Computed values

C segregated at the Σ9 (221)[1-10] symmetric tilt grain boundary in fcc Cu, 1 solute atom per 0.77 nm² by RPBE (remark: the same calculation in r2SCAN missed its lab check) => solute binding energy at the most stable site relative to an interstitial site in bulk Cu, negative if bound -0.42 eV